Computed values

Compound & Space group & Method & Remark & top zone-centre optical mode [cm-1] \\
\hline
K6HgSe4 & P6_3mc & r2SCAN+rVV10 & without LO-TO splitting & 169 \\
Sr(ClO2)2 & Ccce & r2SCAN+rVV10 & without LO-TO splitting & 851 \\